a (11-20)-oriented GaAl2B2As5 surface (space group R3m) (5.6 Å thin film) was studied in rev-vdW-DF2, where its E_vac − EF equals 5.0 eV. The (100) surface of TaNbSe8 (space group P422) (11.8 Å film) was studied in DFT-r2SCAN, where its E_vac − EF equals 5.4 eV. Within r²SCAN+rVV10, a (100)-oriented Sc2PdCu2 surface (space group P4/mbm) (13.7 Å thin film) is found to have an E_vac − EF of 3.2 eV. a (110)-oriented Y2RuNi surface (space group Fm-3m) (7.1 Å thin film) was studied in HSEsol, where its E_vac − EF equals 3.7 eV.